According to PBEsol ΔSCF on r²SCAN+rVV10 geometries, a C atom (in a molecule with no bond to the surface; bonded to 3 H and N; one of 4 alike) of intact adsorbed Mo(NtBu)2(NMe2)2 on hydroxylated (0001) surface of α-Al2O3 with a bridging OH density of 15.3 nm⁻² (surface concentration Γ = 0.73 nm⁻²) (remark: its lab check passed, but had no case like this) has a C 1s binding energy (referenced to the vacuum level of the adsorbate-free surface, calibrated to one measured line) of 289.82 eV.

According to DD-PBE0 on HSE06 geometries, the O_i-Nb_Hf complex in monoclinic hafnia (#14) (charge -2, spin 1/2, about C1 symmetry, nucleus: Hf with 7 O at 2.03 to 2.33 Å, 3.41 Å from the atom with the most spin) (remark: hardly checked against measurements for such a metal; the isotropic part lacks core polarization) has a Hf-177 isotropic HFCC of 9.93 MHz and a ¹⁷⁷Hf dipolar HFC A_dip (A∥ = A_iso + 2A_dip) of 0.38 MHz.

According to r²SCAN+rVV10, the etch step (*C)2(*CH)CH + H2O(g) → (*C)2(*CH)C(OH) + H2(g) (H2O replacing H) on diamond(100)-(2×1) with each dimer atom capped by one H (lateral cell size: 1.01 nm²) (remark: this method missed its lab check on barriers) has a reaction barrier measured from the adsorbed initial state of 4.43 eV, a transition state energy E_TS referenced to the free reactants of 4.30 eV, a backward barrier from the surface-bound products of 3.57 eV and an overall energy barrier (largest increase from any state to a subsequent one, including desorption) of 4.43 eV.

According to RPBE on rescaled r²SCAN geometries, cleavage along a (111) plane doped with Pb at Ir sites in cubic Ir (iridium) (#225) (3.91 Pb atoms/nm² (1 per 4 primitive surface cells), charge-neutral supercell, cleaved between atomic layers 2.22 Å apart) (remark: the same calculation in r2SCAN missed its lab check) has a relaxed ΔW_sep per Pb atom (bulk-to-surface E_seg, negative if embrittling) of -3.19 eV and a change in relaxed work of separation ΔW_sep/W_sep,0 relative to the pure crystal of -47.1 %.

According to r2SCAN meta-GGA, S diffusing interstitially in baddeleyite (zirconium dioxide) (path: the lowest for long-range travel within one plane, charge +2) (remark: a rival form or path lies close; not checked against measurements) has a lowest principal value of the migration dipole tensor, P_saddle − ⟨P_ground⟩ with the ground state averaged over its orientations (positive when it dilates the lattice) of 3.0 eV, an intermediate principal component of the activation elastic dipole, saddle point minus orientation-averaged ground state (positive if it expands the crystal) of 13.4 eV and a largest eigenvalue of ΔP_ij = P_ij(saddle) − ⟨P_ij(ground state)⟩ averaged over orientations (positive for lattice expansion) of 22.6 eV.

At the r2SCAN meta-GGA level, an O atom (bonded to 3 Ga; 3.70 Å from the defect) (the higher in shift of 2 such) at an O vacancy holding one H (charge -1; as H on metal; the missing O was bonded to 4 Ga; nearest metals Ga at 1.4 Å, Ga at 1.8 Å, Ga at 2.3 Å, Ga at 2.5 Å and Ga at 3.3 Å) in amorphous In-Ga-O with In:Ga = 1:5 (remark: not checked against measurements; a learned potential made the glass; it may ionize in a larger cell; metals trap two of the electrons, and in HSE06 such forms are almost never as stable as charge +1; without the cell's charged background, about 0.2 eV higher per unit of positive charge; with the core hole its sign may differ) shows an O 1s XPS binding energy shift (initial-state approximation) referenced to the mean of all O sites in the defect-free film of 0.79 eV and an O 1s binding energy shift in the initial-state approximation, relative to the same atom without the defect of -0.08 eV.

According to r²SCAN-D4/SMD//B3LYP-D4, the cleavage of the Mo–O bond by aqueous OH⁻ in the MoO2(OH)-OMoO2OH cluster model of MoO3 (no added explicit water, 1 mol L⁻¹ etchant, hydrolytic cleavage path) (remark: this method missed its lab check; includes the metal's uptake of water; the metal may hold too few waters; with so few waters the separated reactants lie too high, so the etchant seems too reactive; forms with a further bridge, which can be much lower, were left out) has a Gibbs free energy of the reactant complex relative to the separated reactants at 25 °C of -155.1 kJ/mol, a ΔG(separated reactants → TS) at 25 °C for Mo–O rupture of -133.3 kJ/mol and a G(product complex) − G(separated reactants) at 25 °C of -137.4 kJ/mol.

According to DD-RSH-CAM, Rh_Zr in HfZrO4 (HZO) (#4) (chemically ordered alloy) has a spectral width of the emission at T = 300 K (h⁺ capture, initial q = -2) of 0.78 eV.

According to DFT (PBEsol), diffusion of the pair of substitutional As and a vacancy on Si sites along the coincidence interface of tetragonal MoSi2(110) with Si-terminated 3C-SiC(111) (commensurate 4:9 interface supercell, rotated 0.1°, SiC strained -2%/-2.3%) (remark: the same calculation in r2SCAN missed its lab check; an idealized interface) has a diffusion barrier along [-111] of 1.51 eV, an activation energy for in-plane migration normal to [-111] of 1.51 eV, a lowest-direction migration energy relative to bulk of 0.60 eV and a migration barrier in the easiest direction minus the bulk's, plus the segregation energy of -0.21 eV.

According to r²SCAN-D4//ωB97X-D3(BJ), electron-impact ion-pair formation from gas-phase Nb(CH(CH3)2)F4, e⁻ + Nb(CH(CH3)2)F4 → NbF4⁻ + (CH3)2CH⁺ + e⁻ (remark: not checked against measurements) has a thermochemical reaction threshold ΔE(0 K) of 8.18 eV.

According to LAK on r²SCAN geometries, a Ga atom (bonded to 4 O; 3.43 Å from the defect) at an O vacancy (charge +2; the missing O was bonded to 2 Ga and 2 Zn; nearest metals Ga at 2.2 Å, Ga at 2.4 Å, Zn at 2.5 Å, Zn at 2.8 Å and Ga at 3.4 Å) in amorphous Ga-Zn-O with Ga:Zn = 5:1 (remark: such values missed their lab check; a learned potential made the glass) has a NQCC C_Q for Ga-71 of -18.7 MHz.

At the CCSD(T)//ωB97X-D3(BJ) level, the gas-phase dissociation Mo(acac) → Mo + acac (acac: acetylacetonato) (remark: not checked against measurements; a ground state's spin is unsure) shows a dissociation energy at 0 K of 3.14 eV.

At the r2SCAN meta-GGA level, vacancy-mediated Pt diffusion in tetragonal Nb4N3 (#139) (substituting for Nb, as a complex with a vacant Nb site) shows a net Bader charge of the Pt atom in the transition state of -0.75 e, a m_Pt at the TS of 0 μ_B, a defect relaxation volume in the saddle-point configuration of 3.3 Å³, a closest Pt-N contact in the saddle-point configuration of 2.50 Å and a closest Pt-Nb contact in the saddle-point configuration of 2.59 Å.

According to rev-vdW-DF2, an ordered monolayer of the alcohol C10H5F17O (R-OH → RO* + H*, R = 1H,1H,2H,2H-perfluorodecyl, H* on a surface anion) on bare tetragonal SrTiO3(001), TiO2-ended (1.65 molecules/nm², 1 per cell) has a number of gauche torsions along the tails, N_g of 0 per cell, a number of adsorbate–surface bonds averaged over the molecules of 2 per molecule, a length of the bond between the molecule's oxygen atom and the surface titanium atom of 1.83 Å and a length of the bond between the molecule's fluorine atom and the surface titanium atom of 2.47 Å.

At the r²SCAN+rVV10 level, Ti(OiPr)4 adsorbed on bare Pt(111) (associative (non-dissociative) adsorption at 0.60 nm⁻²) (remark: the program warned about an electronic state) shows a surface deformation energy of 0.10 eV, an adsorbate contribution to the deformation energy of 2.18 eV, an interaction energy between the deformed adsorbate and the deformed surface of -4.86 eV and a nonlocal correlation contribution to the adsorption energy (dispersion) of -1.53 eV.

At the r²SCAN+rVV10 with HSE06 band edges + a hydrogenic model with r²SCAN's band mass level, Be_Sb in monoclinic BiSbTe3 (#10) (chemically ordered alloy) (remark: an unsure finite-size correction; spin-orbit coupling matters here, and is left out; this method missed its lab check) shows an ε(-/0) − E_v of 0.00 eV and an E_c − ε(-/0) of 0.60 eV.

At the HSE06 ΔSCF on r²SCAN geometries level, the V_As-Ga_As complex in zinc-blende gallium(III) arsenide (charge +1, atom: As with 4 Ga at 2.41 to 2.50 Å, 4.6 Å from the defect) (remark: such values missed their lab check; one k-point can split like atoms by about 0.3 eV) shows an As 3d core-electron binding energy shift (ΔCEBE) relative to the pristine lattice of 0.34 eV.

At the PBE0-D4//rev-vdW-DF2 level, the sublimation 1/2 Sr2(C9H19N4)4(s) → SrC18H38N8(g) (C9H19N4 has SMILES CC(=CC(C)=NN(C)C)[N-]N(C)C) (molecular solid crystallizing in P21/c, primitive cell containing 2 formula units) (remark: the same calculation in rev-vdW-DF2 missed its lab check on differences between like compounds) shows an electronic sublimation energy (no vibrational corrections) of 141.7 kJ/mol and an enthalpy of sublimation at 298 K, estimated as the static sublimation energy minus 2RT of 136.8 kJ/mol.

At the LAK + Landauer transport level, Mo substitutionals on Si sites at the (131) TB in C54 TiSi2 (2.74 solute atoms per square nanometre, a-axis shortest, c-axis longest) (remark: the same calculation in r2SCAN missed its lab check on pure metals' clean boundaries; may not be converged) shows a segregation-induced change in GB specific resistance of 0.37 fΩ m², a RA of 2.28 fΩ m², a mean electron reflectivity of 58.8 % and an areal Landauer conductance of 0.2584 ×10¹⁵ S/m².

At the binary-encounter-Bethe (BEB) theory on G0W0 levels//ωB97X-D3(BJ) level, gaseous GeCl(OMe) (name: chloro(methoxo)germanium) (remark: not checked against measurements) shows a 12 eV total electron ionisation (EI) cross-section of 0.362 Å², a 15 eV total electron ionisation (EI) cross-section of 1.86 Å², a 20 eV total electron ionisation (EI) cross-section of 4.55 Å², a 30 eV total electron ionisation (EI) cross-section of 8.26 Å², a 50 eV total electron ionisation (EI) cross-section of 11.2 Å² and a 70 eV total electron ionisation (EI) cross-section of 11.7 Å².

At the PBE0-D3(BJ)//ωB97X-D3(BJ) level, the gas-phase ion-pair formation e⁻ + YCp2(SH) → YCp(SH)⁺ + Cp⁻ + e⁻ (remark: not checked against measurements) shows a thermochemical reaction threshold ΔE(0 K) of 8.23 eV.

According to HSE06 hybrid DFT, the V_Si-P_Si complex in 3C-silicon carbide (#216) (3C polytype, charge -1, spin 1, about Cs symmetry, nucleus: P with 4 C at 1.70 to 1.85 Å, part of the defect, 3.71 Å from the atom with the most spin) has a N↑ − N↓ in the atom's Voronoi cell of -0.001 electrons.

At the HSE06 hybrid DFT level, Si_Sr in orthorhombic SBT (#36) (remark: a further charge may be stable) shows a q_max (stable charge states) of 2 e and a lowest value of q among the stable charge states of 0.00 e.

At the r²SCAN+rVV10//rev-vdW-DF2 level, SiH2Cl on Si-terminated tetragonal MoSi2(112) with 16.9 preadsorbed F atoms per nm² (periodic surface cell of 1.24 square nanometres) (remark: the same calculation in rev-vdW-DF2 missed its lab check on clean surfaces; the surface itself rearranges; the layer rearranges into a higher form than its reference, and a lower one may exist; an adsorbed state may be short-lived; the layer has a lower arrangement that the search missed; may include a further rebuilding of the surface) shows a ΔΔE_ads vs. clean surface (positive = weaker binding) of 1.65 eV.